Computed values

Calculations on Se in place of Si at the interface of NiSi2(001) on Si(001) (0.84×10¹⁴ per cm²) with r²SCAN (remark: an idealized interface; this method failed its lab check) yield a segregation energy (from the interior of Si) of -0.61 eV, a segregation energy (from the interior of NiSi2) of -0.73 eV and a shift of the electron barrier (doped less clean) of -0.01 eV.
Calculations on Zn0.8125Mg0.1875Se/Ge on Ge(110) with HSE06 + SOC (remark: this method failed a lab check: barrier for electrons) yield an electron barrier from the first layer into the second of -0.094 eV.
With HSE, we obtain for As in place of Si at the interface of WSi2(110) on Si(111) (1.95×10¹⁴ per cm²) (remark: an idealized interface; the same calculation in r2SCAN failed its lab check) a shift of the electron barrier (doped less clean) of -0.33 eV.
Calculations on Pa-3 ZnSe₂(110) covered by R-3m CdCN₂(01-12) with r2SCAN+rVV10 with HSE06 band edges yield a valence offset (film less substrate) of -0.48 eV and a conduction offset (film less substrate) of 1.46 eV.
Calculations on a P6₃/mmc Ti(10-11)/Aem2 Bi₂TeO₅(100) stack with r2SCAN+rVV10 (remark: this method failed a lab check: work of separation) yield a work of separation of 5.24 J/m².
Calculations on F-43m GaSb(100) covered by I-42d ZnSnAs₂(100), lattice match 2 with HSE (remark: not checked against measurements) yield a valence offset (film less substrate) of -0.37 eV and a conduction offset (film less substrate) of -0.36 eV.
Calculations on a P4/nmm HfSiS(001)/I-42m Cu₂HgSiTe₄(103) stack with r2SCAN+rVV10 (remark: this method failed a lab check: work of separation) yield a work of separation of 0.30 J/m².
With r2SCAN+rVV10 with HSE06 band edges, we obtain for Fm-3m NdSe(100) deposited on F-43m CdS(100) (remark: this method failed a lab check: a barrier's change between two metals on one substrate; 4f levels left out) an electron barrier of 0.60 eV and a hole barrier of 1.51 eV.
With r2SCAN+rVV10, we obtain for Sb(0001) on top of B-terminated ScB₂(11−21) (aluminium diboride type) a work of separation of 1.17 J/m², a contact angle of 0 degrees and a spacing of 1.95 Å.
With r²SCAN, we obtain for SiO₂/Si(001):S_Si, interface site, abrupt model (1.69·10¹⁴ at./cm²) (remark: another sort of site lies lower; energies inside the oxide are probably several eV too high; a lone dopant may differ; an idealized interface; this method failed its lab check) an energy relative to the main interface site (in place of Si, in the interior of Si) of 1.01 eV, an energy relative to the main interface site (in place of Si, in the sixth atomic layer of Si) of 1.05 eV, an energy relative to the main interface site (in place of Si, in the third atomic layer of Si) of 1.18 eV, an energy relative to the main interface site (in place of Si, in the second atomic layer of Si) of 0.00 eV, an energy relative to the main interface site (in place of Si, in the first atomic layer of Si) of 4.12 eV and an energy relative to the main interface site (in place of O, in the interface) of -1.30 eV.
With r2SCAN+rVV10 with HSE06 band edges, we obtain for 4H SiC(11-20) covered by Fm-3m MgS(100) a valence offset (film less substrate) of -1.50 eV and a conduction offset (film less substrate) of -0.81 eV.
With r2SCAN+rVV10, we obtain for a R-3c TeO₃(01-12)/P4₂/nmc HfO₂(001) stack a work of separation of 2.62 J/m², a shortest distance across of 1.91 Å and an interface dipole of 1.35 eV.